Simulation summary

CsSnAs (space group P6₃mc) by r²SCAN with spin-orbit coupling → Rashba coupling strength αR at the bottom of the conduction band in r2SCAN 0.94 eV Å, proportion of conduction band edge spin polarization along one axis, r2SCAN meta-GGA 50 %, overall single-axis fraction of the CBM spin texture (r2SCAN) 50 %, valence-band-edge valley splitting calculated with r²SCAN 0.000 meV